Simulation summary

MgAl2 (Cmcm) by GGA-PBE => near-Fermi-level density of states (DOS, window half-width ≈ 0.4 eV) 0.411 states/eV per atom, ΔE vs. I4/mmm order -2.382 meV atom⁻¹
Pt$_{3}$As$_{2}$Se$_{2}$ (I2$_{1}$3) by MACE-MPA-0 (machine-learned potential) => lowest ω$_{opt}$(Γ) (< 0 if imaginary) -26.46 cm⁻¹
Co3NiSi8 (C2/m), -0.5% biaxial strain in the (001) plane by GFN1-xTB (tight binding) => strain-induced change in total energy 0.337 meV atom⁻¹, mean in-plane stress (negative in compression) -0.773 GPa
PdLiSi$_{2}$ (Cmcm) by GGA-PBE => a-axis length 3.656 Å, b 18.88 Å, unit-cell parameter c 3.761 Å, ρ 4.337 g/cm^3, mean nearest-neighbour distance 2.517 Å
K10N3I (P-6m2) by PW91 => elastic constant C$_{44}$ 3.81 GPa
GdAu4C4 (P42/nnm) by PBE+U => formation energy from the elements 0.59 eV/atom
Ti2NbRu3 (P4/mmm) by RPBE (remark: doubtful: it includes the strain energy of another functional's geometry) => formation energy from the elements -0.54 eV/atom
Cu$_{3}$AgO$_{2}$ (R-3m) by PBE+U (remark: doubtful: it relaxed to a cell whose proportions differ from the given one's by over 8%) => V/N 15.1 Å3/atom
Ga5AlP6 (P3m1), -1% biaxial strain in the (0001) plane by GGA-PBE => strain-induced change in total energy 2.487 meV atom⁻¹, mean in-plane stress (negative in compression) -1.943 GPa
Ag$_{2}$FBr (P4/nmm) by PBE+D3 (remark: doubtful: the cell is unstable against strain in DFT) => Voigt–Reuss–Hill shear modulus 8.50 GPa, Young's modulus E in the Hill approximation 23.98 GPa, elastic constant C$_{11}$ 56.62 GPa, elastic constant C$_{12}$ 42.65 GPa, elastic constant C$_{13}$ 35.16 GPa, elastic constant C$_{33}$ 60.34 GPa
NbTa$_{7}$C$_{8}$ (C2/m), (001)-plane biaxial strain: -1% by GGA-PBE => near-Fermi-level density of states (DOS, window half-width ≈ 0.4 eV) 0.318 states/eV per atom, strain-induced change in total energy 4.647 meV atom⁻¹, mean in-plane stress (negative in compression) -6.631 GPa
Ni$_{3}$CoSi$_{8}$ (Pmmm), at 5 gigapascals by GGA-PBEsol => V/N 12.4 Å3/atom